Simulation summary

crystal, symmetry, theory, bulk modulus [GPa], experiment
germanium dioxide, "Pa-3, #205", LDA, 266, "GeO2 (argutite, P42/mnm): bulk modulus = 258 GPa (isothermal)"
L12 Fe₃Ga, -, PBE, 171, -